ScTaB4 (scandium tantalum boride) in Immm; HSE; V/N: 9.3 Å3/atom